Computed values

| compound | space group | system | functional | result | experiment |
|---|---|---|---|---|---|
| hcp zinc metal | - | 10 GPa | DFT-LDA | electronic DOS in a window of about ±0.2 eV centered on the Fermi energy 0.138 states/eV per atom | - |
| bcc elemental chromium | - | 6 GPa | DFT (PBEsol) | cell length a 2.793 Å; ρ 7.924 g/cc; average nearest-neighbor distance 2.419 Å; shortest Cr–neighbor distance in the first coordination shell 2.419 Å; distance from chromium to the furthest atom in its first coordination sphere 2.419 Å; volumetric change -2.013 % | Cr (Im-3m) at ambient pressure: density = 7.19 g/cm³ (at STP); Cr (bcc, Im-3m) at ambient pressure: a = 2.885 Å (293 K) |
| fluorite-type mercury difluoride | - | - | GW (G₀W₀@PBE) | theoretical lowest direct band-gap energy E_dir 2.499 eV | - |
| rock-salt TaC | Fm-3m | +2.4% uniaxial strain along [001] | DFT (r2SCAN) | ρλ perpendicular to the c-axis 7.015 10⁻¹⁶ Ω m²; bulk resistivity × MFP, c direction 7.314 10⁻¹⁶ Ω m²; E_strained − E_unstrained 11.67 meV/atom; applied uniaxial stress (σ > 0 for tension) 14.25 GPa | - |